Q: What does PBE0@PBE give for a sheet of HfZr2Se6 in P-31m (2 layers)?
A: The ionization potential is 6.2 eV.

Task: estimate the GGA-PBEsol result for the (100) surface of LaSi2NbO8 in I-4m2 (3.4 Å film).
Answer: ionization potential 6.7 eV

Q: What does GGA-PBE give for alpha-quartz silicon dioxide(0001) surface in P3<sub>1</sub>21, trigonal (slab thickness = 7.3 Å)?
A: The ionization potential is 8.4 eV.
Measurements on SiO2 (amorphous) find an ionisation energy of 9.4 eV.

Task: estimate the LDA result for AlBN<sub>2</sub>(11-20) surface in R3m, rhombohedral (slab thickness = 5.7 Å).
Answer: ionization potential 5.6 eV